formula & symmetry & case & method & remark & result \\
\hline
InNi$_{4}$Sb & Cmcm, orthorhombic & - & DFT-r2SCAN & - & electronic density of states near the Fermi level (within about 0.4 eV) 0.626 states/eV per atom \\
C$_{2}$N$_{3}$Ti$_{4}$V & R3m, rhombohedral & O substituting for N ($\mathrm{O_{N}}$) (site 3 of 3), 1 in 12 & DFT-r2SCAN & - & electronic density of states near the Fermi level (within about 0.4 eV) 0.373 states/eV per atom \\
Sc3ZrN4 & Cmmm & O substituting for N (next to 4 Sc and 2 Zr), 1 in 16 & DFT-PBEsol & - & electronic density of states near the Fermi level (within about 0.4 eV) 0.179 states/eV per atom \\
Co$_{2}$Ni$_{6}$Pt & C2/m, monoclinic & - & DFT-PBEsol & - & electronic density of states near the Fermi level (within about 0.4 eV) 1.308 states/eV per atom; spin polarization around the Fermi energy -63.37 %; maximum local spin moment 1.776 μB \\
W7MoN8 & P2 & neutral W vacancy (site 4 of 4), 32-atom cell & DFT-HSE06 & - & electronic density of states near the Fermi level (within about 0.4 eV) 0.369 states/eV per atom \\
Ga$_{4}$Mg$_{7}$ & P-6m2, hexagonal & neutral missing Ga atom ($\mathrm{v_{Ga}}$) (10-fold site), 33-atom cell & HLE17 & - & electronic density of states near the Fermi level (within about 0.4 eV) 0.338 states/eV per atom \\
C$_{3}$N$_{2}$Zr$_{5}$ & C2/m, monoclinic & Nb substituting for Zr ($\mathrm{Nb_{Zr}}$) (site 3 of 3), 1 in 15 & DFT-PBEsol & - & electronic density of states near the Fermi level (within about 0.4 eV) 0.255 states/eV per atom \\
La$_{2}$O$_{6}$PdSc & C2/m, monoclinic & neutral missing O atom ($\mathrm{v_{O}}$) (3-fold site), 30-atom cell & vdW-DF2 & doubtful: the average over energy may be far from the value at the Fermi level itself, and can even change the other way & electronic density of states near the Fermi level (within about 0.4 eV) 0.179 states/eV per atom \\
Al$_{4}$LaPd$_{2}$Rh & R-3m, rhombohedral & neutral Pd on the Rh site ($\mathrm{Pd_{Rh}}$), 32-atom cell & WC & - & electronic density of states near the Fermi level (within about 0.4 eV) 0.496 states/eV per atom \\
AgCuNiSn & R-3m & neutral Sn vacancy (next to 6 Cu and 2 Ni), 32-atom cell & HSEsol & - & electronic density of states near the Fermi level (within about 0.4 eV) 0.294 states/eV per atom \\
Ir$_{3}$Ru & I4/mmm, tetragonal & Pd substituting for Ru ($\mathrm{Pd_{Ru}}$), 1 in 8 & DFT-HSE06 & - & electronic density of states near the Fermi level (within about 0.4 eV) 0.662 states/eV per atom \\
V2Nb3Ta2C7 & R3m & - & HLE17 & - & electronic density of states near the Fermi level (within about 0.4 eV) 0.498 states/eV per atom \\